DFT results

formula & system & theory & mean bond length around Ta [Å] \\
\hline
monoclinic (P21/c) HfO2 with Y on 6.25% of the cation sites and Ta on 6.25% of the cation sites & clamped to the polar phase's (001) plane at +2% biaxial strain, in its own lowest orientation, one quasi-random Hf28Y2Ta2O64 cell & r2SCAN+rVV10 & 2.039 \\